Calculated properties

Calculations on Ga2AlBSb4 in P3m1 with PET-OMat-S (machine-learned potential) yield an E_form of 0.12 eV atom⁻¹.
Calculations on Mg5ScPd3Zn3 in Imm2 with HSE yield an E_form of -0.51 eV atom⁻¹.
Calculations on KAgSe in P63/mmc with r²SCAN+D3(BJ) (remark: doubtful: it includes the strain energy of another functional's geometry) yield an E_form of -0.81 eV atom⁻¹.
Calculations on Ga3AlN3Sb in P3m1 with LAK yield an E_form of -0.39 eV atom⁻¹.
With GGA-PBEsol, we obtain for ScGaAl in Pmma an E_form of -0.55 eV atom⁻¹.
Calculations on GeC7 in P-43m with PET-OMat-S (machine-learned potential) yield an E_form of 0.69 eV atom⁻¹.
Calculations on LiGaSnS4 in I-4 with r²SCAN+SOC yield an E_form of -0.88 eV atom⁻¹.
Calculations on Cr3WSb8 in P422 with LDA (remark: doubtful: it includes the strain energy of another functional's geometry) yield an E_form of 0.28 eV atom⁻¹.
Calculations on KNaTeBr4Cl2 in C2 with PET-OMAD-S+D3(BJ) (machine-learned potential) (remark: doubtful: it relaxed to a cell whose proportions differ from the given one's by over 8%) yield an E_form of -1.22 eV atom⁻¹.
With MACE-MPA-0 (machine-learned potential), we obtain for La3P2Se in Immm an E_form of -1.80 eV atom⁻¹.
With HSE, we obtain for Nb3Fe in Fm-3m (remark: doubtful: a missing or small moment may come from starting with too little spin, or none) an E_form of 0.35 eV atom⁻¹.
Calculations on HgGaCl4 in P-1 with HSE06+D3(BJ) yield an E_form of -1.13 eV atom⁻¹.
Calculations on LiAuGe2 in P-6m2 with HSE yield an E_form of 0.44 eV atom⁻¹.
With mBEEF, we obtain for β-RuP4 in P-1 (remark: doubtful: it includes the strain energy of another functional's geometry) an E_form of -0.49 eV atom⁻¹.
With GGA-PBEsol, we obtain for ZnHg4SSe4 in Imm2 an E_form of -0.29 eV atom⁻¹.
Calculations on HfTiNbGe in P4mm with MACE-MPA-0 (machine-learned potential) yield an E_form of -0.38 eV atom⁻¹.
Calculations on zircon lutetium orthovanadate with LAK (remark: doubtful: it includes the strain energy of another functional's geometry) yield an E_form of -3.32 eV atom⁻¹.
With HSE, we obtain for Ca2Co4B4ON in Cmmm an E_form of -0.57 eV atom⁻¹.
With HSE, we obtain for Y2Pt6B in Fm-3m an E_form of -1.14 eV atom⁻¹.
Calculations on Hg3Cd3S5Se in P3m1 with PET-OMAD-S (machine-learned potential) yield an E_form of -0.41 eV atom⁻¹.
Calculations on Au2Mg3 in R-3m with MS0 yield an E_form of -0.33 eV atom⁻¹.
Calculations on AlB3PNAs2 in Cm with GGA-PBEsol yield an E_form of 0.03 eV atom⁻¹.
Calculations on Mg2ZrIn in P4/mmm with PET-OMat-S (machine-learned potential) yield an E_form of -0.21 eV atom⁻¹.
Calculations on ZnHfN2 in I-42d with optB88-vdW (remark: doubtful: it includes the strain energy of another functional's geometry) yield an E_form of -1.14 eV atom⁻¹.